AgMnCrCl₆ (space group #163)
functional: r2SCAN+U
in-plane (ab) hole effective mass: 2.4 mₑ
hole eff. mass (c direction): 1.3 mₑ

Pd₂RhO₄ (space group #12)
functional: DFT (r2SCAN)
electric field gradient V_zz at Rh: 2.31 ×10²¹ V/m²
EFG asymmetry parameter η at the Rh site: 0.80

RuB (space group P63/mmc)
functional: DFT (r2SCAN)
lightness (L*): 73
redness (a*): -2
b* value: -6
CIELAB chroma: 6

TiCoPt₂ (space group #123)
functional: DFT (r2SCAN)
imaginary part of the interband dielectric function at 3 eV: 25
imaginary part of the interband dielectric function at 5 eV: 8.4

Ba₈PtS₃I₄ (space group #166)
functional: r2SCAN+rVV10
I 5p orbital occupancy per atom: 5.7
occupied I 5p band center relative to the Fermi level: -5.39 eV

Cs₂MnSnS₄ (space group #70)
functional: r2SCAN+rVV10
m_h* (∥ b): 4.1 mₑ
a-axis hole mass m_h,a: 11 mₑ
hole eff. mass (c direction): 16 mₑ

Ba₈RhPt₃ (space group #166)
functional: r2SCAN+rVV10
remark: metallic, and in good metals electrons carry most of the heat
Pugh's ratio B/G: 2.21
compressional wave velocity: 2.06 km s⁻¹
transverse acoustic velocity: 1.09 km s⁻¹
average elastic wave velocity v_m: 1.22 km s⁻¹
Debye temperature (Θ_D): 103 K
minimal lattice thermal conductivity (k_min): 0.19 W/(m K)

Fe3Pd4Cu (space group P4/mmm)
functional: DFT (r2SCAN)
imaginary part of the interband dielectric function at 3 eV: 13
imaginary part of the interband dielectric function at 5 eV: 5.7

Ti₄CuGa (space group #65)
functional: DFT (r2SCAN)
unscreened free-carrier plasma energy ħω_p: 3.12 eV
minimum unscreened plasma energy over polarizations: 2.99 eV
lowest bulk plasmon energy: 16.39 eV
−ε_1/ε_2 at 633 nm: 0.01
percentage of solar radiation absorbed by an opaque slab: 45 %
visible light transmittance of a 10 nm film: 20 %

Zr₅NiPb₃ (space group #193)
functional: DFT (r2SCAN)
D(E_F): 0.84 per eV per atom

Sc4NiRh2Ga (space group R-3m)
functional: DFT (r2SCAN)
bandwidth of hyperbolic dispersion: 0.00 eV
mean imaginary part of the interband dielectric function from 800 to 2500 nm: 29

Co(NO3)2·2H2O (space group P21/c)
functional: r2SCAN+U+rVV10
cell volume per atom: 9 Å³ per atom